Computed values

Task: estimate the r2SCAN+rVV10 result for an O atom (in C6H19BHfN3O2; bonded to B and Hf; accepting an H bond from O) of the adsorbed product of the step B-O-H* + Hf(NMe2)4 → B-O-Hf(NMe2)3* + HNMe2 (earlier: BCl3 binds at O-H and loses Cl as HCl, then H2O replaces the grafted group's Cl with OH, releasing HCl (twice)) on α-cristobalite SiO2(101) with 4.9 single silanols per nm² (coverage 0.61 per nm²) (remark: the product may have lower forms).
Answer: bond length d(O-B) 1.35 Å, bond length d(O-Hf) 2.06 Å, accepted H-bond length (H···acceptor, O donor) 1.69 Å and z coordinate relative to the highest non-hydrogen atom of the slab without adsorbate 0.9 Å